Simulation summary

single Nb dopant in the polar phase of HfO₂ at a relative chemical potential Δμ(O) of −2 eV; VASP (PBEsol, Makov-Payne); first-electron lattice relaxation energy E_rel 0.791 eV; optical detrapping energy of the first captured electron 2.18 eV; binding energy E_bind 0.000 eV